BaInAlTe4 [P4/nbm], at 300 K by r2SCAN+rVV10 -> lattice thermal conductivity κL in the a direction 1.6 W/m-K, κ_lat (b axis) 1.6 W/m-K, c-axis lattice thermal conductivity 2.2 W/m-K